Within rev-vdW-DF2, CCHCHCC_ads on rhodium (100) (remark: this method missed its lab check) is found to have a ΔE_form (ref. CH4(g) and H2(g)) of 5.21 eV.

Os on Mg's site in MgO (Fm-3m) (net spin 3 μB at charge +3 and 2 μB at charge +2) was studied in r2SCAN (remark: this method missed its lab check), where its triple donor level (3+/2+) above E_v equals 0.82 eV and its triple donor level (3+/2+) below E_c equals 4.87 eV.